Simulation summary

Ca3STe2 (P63/mmc, no. 194), (10-10) surface, 3.7 Å thick film
functional: sX-LDA
E_vac − E_VBM: 4.10 eV

GaAl2AsSb2 (I-4m2), (100) surface, 8.5 Å film
functional: HISS
E_vac − E_VBM: 5.41 eV

BaLaNO (R3m, no. 160), (11-20) surface, 11.3 Å thick film
functional: PBEsol
E_vac − E_VBM: 2.12 eV

TiSiC2 (P3m1, no. 156), (11-20) surface, 8.1 Å thick film
functional: HSE06
E_vac − E_VBM: 4.71 eV

AlSiP3 (Pnma, no. 62), (100) surface, 11.7 Å thick film
functional: HSE06
remark: doubtful: the cells may differ in a second way, such as a distortion that only some of them made, so their differences needn't come from the stated change
E_vac − E_VBM: 5.57 eV

TiSnPtSe6 (P312), sheet, 4 layers
functional: LDA
E_vac − E_VBM: 5.91 eV

AlB3N2P2 (Cm, no. 8), free-standing 2D crystal, thickness 1 layer
functional: HSE12
remark: doubtful
E_vac − E_VBM: 6.19 eV

WMo4S4Se6 (Cm), sheet, 1 layer
functional: rVV10
remark: doubtful
E_vac − E_VBM: 5.76 eV

Cs2IrFCl5 (I4mm), (100) surface, 3.6 Å film
functional: r2SCAN+D3(BJ)
E_vac − E_VBM: 5.91 eV

SrTa2O6 (C2/m, no. 12), (010) surface, 7.7 Å thick film
functional: LDA
E_vac − E_VBM: 6.66 eV

NbSn3S8, free-standing 2D crystal
functional: PBEsol
remark: doubtful: the k-points may have missed a band edge, or a crossing of bands
E_vac − E_VBM: 5.70 eV

ScAgSe2 (P212121, no. 19), (100) surface, 7.9 Å thick film
functional: r²SCAN
E_vac − E_VBM: 5.84 eV